Simulation summary

compound  space group  theory  density of states within about 0.2 eV of the Fermi level [states/eV per atom]  spin polarisation near the Fermi level [%]  largest spin moment on one atom [μB]
FeMn2S4  C2/m  DFT (LDA)  0.695  -3.79  0.793